Calculated properties

Al5 Ir1 Pt4 in P4/mmm, using the IrCo4Al5 cell parameters
functional: HSE06
calculated energy band gap: 0.00 eV

Co3 Mn1 Pt2 in C2/m, -0.75% [010] uniaxial strain
functional: PBEsol+DMFT
largest long-lived d-shell local moment in the paramagnetic state: 3.217 μB
highest instantaneous on-site magnetic moment of the d electrons: 3.474 μB

Co1 Cs1 S2 in R3m
functional: r2SCAN
directionally averaged hole effective mass (harmonic mean): 2.057 m_e
G_VRH: 42.34 GPa
Young's modulus (Voigt–Reuss–Hill average): 105.3 GPa
single-crystal elastic constant C11: 141.8 GPa
single-crystal elastic constant C12: 43.08 GPa

Li2MgBr4 in Cmmm
functional: PBEsol+D3(BJ)
average electron effective mass: 0.31 m_e

Ag1 H6 Ir1 Li2 in P-3m1, (0001) biaxial strain, ε = +0.5%
functional: r2SCAN
average volume per atom: 10.8 Å³/atom

Au1 In1 Sn1 in P4mm, at a pressure of 4 GPa
functional: r2SCAN
mass per unit volume: 10.88 g/cm3
average nearest-neighbour interatomic distance: 3.008 Å

LiBi3O8 in C2/m
functional: r2SCAN
calculated energy band gap: 0.00 eV

Al1 Nb1 Ru2 in P4/mmm, (100) biaxial strain, ε = -1%
functional: MACE-MPA-0 (machine-learned potential)
strain-induced change in total energy: 4.383 meV per atom
avg. in-plane stress (+ = tension): -4.712 GPa

B4 In2 P3 Sb3 in P3m1
functional: HSE06
DOS within ~0.4 eV of EF: 0.136 states/eV per atom

Y3Cu2Pd2Ga4 in Cm, +4.5% biaxial strain in the (001) plane
functional: r²SCAN-L
DOS within ~0.4 eV of EF: 0.582 states/eV per atom

Hg4 S3 Te3 Zn2 in P3m1, at a pressure of 4.5 GPa
functional: PBEsol
average volume per atom: 25.7 Å³/atom

Co2 Ge1 Ru1 Si2 in Amm2
functional: SevenNet-0 (machine-learned potential)
average volume per atom: 12.0 Å³/atom